First-principles data

crystal  symmetry  system  functional  remark  result
triclinic MnTaO$_4$  P-1  -  r2SCAN+U  -  volume increase of the Li-filled structure relative to the unfilled host 14.3 %; average open-circuit voltage (OCV) for Li insertion 2.56 V; ΔE vs. competing phases (Li-filled host) 52 meV/atom; lithium uptake in atoms per formula unit 1; average binding energy per Li atom in the voids 2.56 eV
Hg3BeSe4  I-42m  -  a search for surface states (r2SCAN+rVV10)  may differ on a face or cut of like energy  calculated in-gap extent of unoccupied surface states below the bulk CBM 0.00 eV; calculated intrusion of filled surface bands into the bulk gap 0.00 eV; calculated portion of the bandgap spanned by surface states 0.00 eV
rhombohedral SiB$_6$  R-3m  -  DFT-r2SCAN  -  elongation of the Wulff shape 1; flatness of the minimum-surface-energy crystal shape 1.156; percentage of total facet area from the dominant form in the equilibrium morphology 41 %; surface energy weighted by Wulff facet area fractions 1.68 J/m2; E$_f$ of a 5 nm nanoparticle 0.172 eV/atom; sphericity of the Wulff shape 0.93
hexagonal V$_{36}$Rh$_{17}$AlC$_{18}$  P-6m2  -  DFT-r2SCAN  -  E$_f$ -0.6 eV/atom
Ruddlesden-Popper Sr2TiO4  I4/mmm  (001) surface  r2SCAN+U  -  ΔE_H* (anion site) 0.54 eV
Zr3TaO  Pm-3m  (111) surface  DFT-r2SCAN  -  specific surface energy 2.0 J/m2
monoclinic CoNi$_3$Ge$_4$  Pm  -  DFT-r2SCAN  -  cell volume per atom 13 Å3/atom
orthorhombic Ti$_5$Rh$_6$Cu  Immm  -  DFT-r2SCAN  -  mean energy for a set of vacant lattice sites 1.02 eV
La24Al7MoO48  Cm  -  DFT-PBEsol  -  cell volume per atom 15 Å3/atom
hexagonal RbCoNiAl$_9$  P-6m2  -  DFT-r2SCAN  -  cell volume per atom 18 Å3/atom
scheelite LaNbO$_4$  -  (001) facet  DFT-r2SCAN  on (001), nearest to Nb and O  adsorption energy ΔE$_{ads}$ of H$_2$ dissociated into neighboring fragments, calculated with r2SCAN 0.81 eV
monoclinic MgIn$_2$GeN$_4$  Pc  -  DFT-r2SCAN  -  E$_f$ -0.4 eV/atom